First-principles data

When an iridium atom occupying a silicon lattice site (Ir_Si) in 4H-CSi (4H structure, h site of the Si sublattice, defect charge +1, 1 × 10^20 defects per cm³, scattering by free carriers omitted) is calculated with PBEsol (partly with r2SCAN force constants) + T-matrix and Boltzmann transport (remark: the same calculation in r2SCAN missed its lab check on dopants that give free carriers; the defect's scattering is probably a little low; from a small supercell, whose images affect the defect strongly; the force constants are rough), the avg. phonon-defect scattering rate (ΔIFC only, f = 2 THz) is 0.062 ns⁻¹, the avg. phonon-defect scattering rate (ΔIFC only, f = 3 THz) is 0.34 ns⁻¹, the avg. phonon-defect scattering rate (ΔIFC only, f = 4 THz) is 1.3 ns⁻¹, the avg. phonon-defect scattering rate (ΔIFC only, f = 6 THz) is 18 ns⁻¹, the avg. phonon-defect scattering rate (ΔIFC only, f = 8 THz) is 110 ns⁻¹ and the avg. phonon-defect scattering rate (ΔIFC only, f = 12 THz) is 57 ns⁻¹.